First-principles data

ionizing collision of an electron with a free NiOF molecule producing NiO + F⁺ + 2e | PBE0-D3(BJ)//ωB97X-D3(BJ) (remark: not checked against measurements; the double hybrid and the other functionals disagree) | thermodynamic threshold (T = 0 K): 21.97 eV
the gas-phase dissociative ionization e⁻ + TaCl(OMe) → Ta(OMe)⁺ + Cl + 2 e⁻ | r²SCAN-D4//ωB97X-D3(BJ) (remark: not checked against measurements; a ground state's spin is unsure) | thermodynamic threshold (T = 0 K): 11.93 eV
the gas-phase dissociative electron attachment e⁻ + IrCl3Br → IrCl3 + Br⁻ | CCSD(T)//ωB97X-D3(BJ) (remark: not checked against measurements; a ground state's spin is unsure) | thermodynamic threshold (T = 0 K): -1.59 eV
gas-phase ion-pair formation e⁻ + SiH3(OtBu) → SiH2(OtBu)⁺ + H⁻ + e⁻ | B2GP-PLYP-D3(BJ)//ωB97X-D3(BJ) (remark: not checked against measurements) | thermodynamic threshold (T = 0 K): 9.89 eV